Simulation summary

With HSE, we obtain for InAu2SnBi(010) (#12) (4.4 Å thick) a work function Φ of 4.04 eV. Calculations on InSnSb (R3m) with r²SCAN yield an E_f of 0.01 eV per atom. With EAM (force field), we obtain for FePt2Ni (#119) a lowest zone-centre optic mode frequency (negative when imaginary) of 125.7 1/cm. Calculations on a (11-20) surface slab of SrNiSi2 (thickness t ≈ 10 Å (ordered-cell indices), Pt substitution at the outermost Ni sites) with HSE yield a work function Φ of 3.48 eV. Calculations on Co2ZnGe(110) (#123) (10.0 Å thick) with HSE (remark: doubtful: it includes the strain energy of another functional's geometry) yield a surface energy of 1.43 J m-2. Calculations on TaW2Mo(110) (#216) (9.0 Å thick) with rev-vdW-DF2 yield a calculated bandgap of 0.00 eV. Calculations on the point defect S_{Se} in Au3VSe4 (#215) (1-in-16 replacement) with r²SCAN yield a substitution energy E_sub of -0.12 eV. With GGA-PBEsol, we obtain for the point defect In_{Ge} (site 1 of 3) in RhGe4 (#152) (1-in-24 replacement) a substitution energy E_sub of 0.27 eV. Calculations on Ni substituting for Al in Cu2Sb-type MnAlGe (P4/nmm) (1 in 8) with r²SCAN yield a lattice constant a of 3.824 Å, a c lattice constant of 5.997 Å, an average bond length at the dopant site (9 nearest neighbors) of 2.594 Å and a volumetric strain based on volume per atom of -1.456 %. With r²SCAN+SOC, we obtain for V2Mo (#139) an electronic density of states near the Fermi level (within about 0.2 eV) of 1.176 states/eV per atom and a mean carrier speed at the Fermi energy of 3.991 10⁵ m/s. With MACE-MPA-0 (machine-learned potential), we obtain for Ti2CrCo (P4/mmm) a lowest zone-centre optic mode frequency (negative when imaginary) of 144.6 1/cm. With r²SCAN, we obtain for Sc4AsS3(100) (#139) (13.1 Å thick) a work function Φ of 3.00 eV. Calculations on Co3Pt2Al(101) (#123) (10.4 Å thick) with BLYP yield an electronic density of states near the Fermi level (within about 0.2 eV) of 1.296 states/eV per atom, a spin polarization around the Fermi energy of -58.67 % and a max. atomic spin moment m_s of 1.959 μB. With N12, we obtain for a (110) surface slab of MgMnAu2 (approximately 9 Å thick) a work function Φ of 3.90 eV. With GGA-PBEsol, we obtain for the point defect Te_{Br} in NaBrF2 (#194) (1-in-8 replacement) (remark: doubtful: the moment doesn't fit the electron count, so bands are partly filled on this k-mesh) a total magnetization of the cell of 0.779 μB and a max. atomic spin moment m_s of 0.344 μB. With HSE, we obtain for the (001) surface of Ti2IrRh (Cmcm) (8.5 Å film) a work function Φ of 4.50 eV.